{"formula": "an N vacancy near the interface of HfO2 on GaN(0001)", "case": "1.5 Å into the GaN from interface 1, the Ga face, (0001), of GaN against HfO2, total charge +2, reaction: H in the N vacancy → the vacancy + H on a nearby anion", "xc": "r2SCAN + harmonic transition-state theory", "remark": "one path at one site in one model; an end point may not be fully relaxed; the reactants have a lower arrangement; only H's modes are counted; no tunnelling; not checked against measurements", "k_H/k_D for the forward reaction at 125 °C": 1.7, "k_H/k_D for the forward reaction at 400 °C": 1.5}
{"formula": "non-defect Si-O bond near the interface of a-SiO2 covered by a-Hf0.5Zr0.5O2", "case": "1.5 Å into the amorphous SiO2 from interface 1, total charge 0, reaction: Si-O + H2 → Si-H + H-O", "xc": "r2SCAN + harmonic transition-state theory", "remark": "one path at one site in one model; only H's modes are counted; no tunnelling; not checked against measurements", "k_H/k_D for the forward reaction at 125 °C": 1.8, "k_H/k_D for the forward reaction at 400 °C": 1.9, "deuterium kinetic isotope effect (k_H/k_D) for the backward reaction at 125 °C": 3.9, "deuterium kinetic isotope effect (k_H/k_D) for the backward reaction at 400 °C": 2.5}
{"formula": "dangling bond on a Ga atom back-bonded to two Sb and one O, near the interface between Al2O3 and GaSb(001) terminated by Ga", "case": "0.2 Å into the GaSb from interface 1, the upper cation-terminated (001) face of GaSb against Al2O3, total charge 0, reaction: Ga• + H2O → Ga-OH + H", "xc": "r2SCAN + harmonic transition-state theory", "remark": "one path at one site in one model; more than one step, with one saddle converged; the released atom ends up bonded, not free; the reactants have a lower arrangement; only H's modes are counted, with one too many at the saddle; no tunnelling; not checked against measurements", "k_H/k_D for the forward reaction at 125 °C": 3.2, "k_H/k_D for the forward reaction at 400 °C": 1.7}
{"formula": "near-interface V_O at the 4H-SiC(11-20)/SiO2 interface", "case": "5.0 Å into the amorphous SiO2 from interface 1, total charge 0, reaction: Si-Si + H2 → Si-H + H-Si", "xc": "r2SCAN + harmonic transition-state theory", "remark": "one path at one site in one model; only H's modes are counted; no tunnelling; not checked against measurements", "k_H/k_D for the forward reaction at 125 °C": 1.7, "k_H/k_D for the forward reaction at 400 °C": 1.9, "deuterium kinetic isotope effect (k_H/k_D) for the backward reaction at 125 °C": 2.8, "deuterium kinetic isotope effect (k_H/k_D) for the backward reaction at 400 °C": 2.0}
{"formula": "O monovacancy near the interface of HfO2-capped, Ga-terminated GaAs(001)", "case": "0.1 Å into the GaAs from interface 1, the upper cation-terminated (001) face of GaAs against HfO2, total charge +1, reaction: H in the O vacancy → the vacancy + H on a nearby anion", "xc": "r2SCAN + harmonic transition-state theory", "remark": "one path at one site in one model; only H's modes are counted; no tunnelling; not checked against measurements", "k_H/k_D for the forward reaction at 125 °C": 1.8, "k_H/k_D for the forward reaction at 400 °C": 1.6, "deuterium kinetic isotope effect (k_H/k_D) for the backward reaction at 125 °C": 5.0, "deuterium kinetic isotope effect (k_H/k_D) for the backward reaction at 400 °C": 2.7}
{"formula": "an O vacancy near the interface of monoclinic HfO2(001) on amorphous SiO2", "case": "6.0 Å into the amorphous SiO2 from interface 1, total charge 0, reaction: Si-Si + HCl → Si-Cl + H-Si", "xc": "r2SCAN + harmonic transition-state theory", "remark": "one path at one site in one model; the reactants have a lower arrangement; only H's modes are counted; no tunnelling; not checked against measurements", "k_H/k_D for the forward reaction at 125 °C": 2.3, "k_H/k_D for the forward reaction at 400 °C": 1.8}
{"formula": "silicon dangling bond back-bonded to three oxygen atoms near the interface of SiO2 with Si0.5Ge0.5(001) coherently strained to Si", "case": "3.6 Å into the amorphous SiO2 from interface 2, total charge 0, reaction: Si-H + H2O → Si-OH + H2", "xc": "r2SCAN + harmonic transition-state theory", "remark": "one path at one site in one model; an end point may not be fully relaxed; only H's modes are counted; no tunnelling; not checked against measurements", "k_H/k_D for the forward reaction at 125 °C": 4.2, "k_H/k_D for the forward reaction at 400 °C": 2.6}
{"formula": "twofold-coordinated O with a dangling bond (bonded to two Al) near the a-Al2O3/monolayer-WSe2 interface", "case": "1.3 Å into the amorphous Al2O3 from interface 1, total charge 0, reaction: O-H + H′2 → O-H′ + HH′", "xc": "r2SCAN+rVV10 + harmonic transition-state theory", "remark": "one path at one site in one model; only H's modes are counted; no tunnelling; not checked against measurements", "k_H/k_D for the forward reaction at 125 °C": 4.7, "k_H/k_D for the forward reaction at 400 °C": 3.3, "deuterium kinetic isotope effect (k_H/k_D) for the backward reaction at 125 °C": 4.7, "deuterium kinetic isotope effect (k_H/k_D) for the backward reaction at 400 °C": 3.3}
{"formula": "ordinary bond between two As atoms in the near-interface region of Al2O3 on (001)-oriented, As-terminated GaAs", "case": "1.0 Å into the GaAs from interface 1, the upper As-terminated (001) face of GaAs against Al2O3, total charge +1, reaction: among the atoms of As-H-As, a step that breaks As-As and As-H and forms As-As and As-H", "xc": "r2SCAN + harmonic transition-state theory", "remark": "one path at one site in one model; a more direct path may be much lower; only H's modes are counted, with one too many at the saddle; no tunnelling; not checked against measurements", "k_H/k_D for the forward reaction at 125 °C": 1.2, "k_H/k_D for the forward reaction at 400 °C": 1.1, "deuterium kinetic isotope effect (k_H/k_D) for the backward reaction at 125 °C": 1.1, "deuterium kinetic isotope effect (k_H/k_D) for the backward reaction at 400 °C": 1.1}